HfTi3In2C2 (No. 156)
functional: r2SCAN
mean atomic volume: 15.7 Å^3/atom